Calculated properties

## added lanthanum atom in amorphous silicon oxycarbide with 9% C and no H, in charge state +1, mean value across supercells
r²SCAN results
remark: the glass is a bond-switching model; an electronic state is unsure; charge or spin leaves the guest in some cells
Bader charge of La at the migration saddle point: 2.18 e
total spin magnetic moment at the top of the migration barrier: 0 Bohr magnetons
nearest-neighbour distance of La at the migration saddle point: 2.06 Å
strain energy of the amorphous host at the migration saddle point: 7.54 eV

## sp²-bonded a-BN with one extra La atom, for q = +3, averaged over cells with only the lowest-energy site of each counted
r²SCAN results
remark: the glass is a bond-switching model
Bader charge of La: 2.11 e
net spin moment: 0 Bohr magnetons